Formula	Symmetry	System	Theory	Remark	Result
tetragonal CaSnF$_{6}$	P4$_{2}$/mcm, No. 132	(102) surface plane	band alignment (HSE06, as a correction to r2SCAN+rVV10)	about 0.3 eV more on a face of like energy	HSE06 hole injection barrier from silicon at the most stable surface 5.90 eV
rhombohedral Ac$_{6}$WO$_{12}$	R$\bar{3}$, No. 148	(21$\bar{3}$1) surface plane, against: Si	band alignment (HSE06, as a correction to r2SCAN+rVV10)	about 0.3 eV less on a face of like energy	HSE06 hole injection barrier from silicon at the most stable surface 0.62 eV; HSE06 limiting injection barrier from Si 0.62 eV
trigonal Cs$_{3}$K(TeO$_{3}$)$_{2}$	P$\bar{3}$, No. 147	(01$\bar{1}$1) surface plane, against: Si	band alignment (HSE06, as a correction to r2SCAN+rVV10)	about 0.6 eV more on a face of like energy	HSE06 hole injection barrier from silicon at the most stable surface -0.60 eV; HSE06 limiting injection barrier from Si -0.60 eV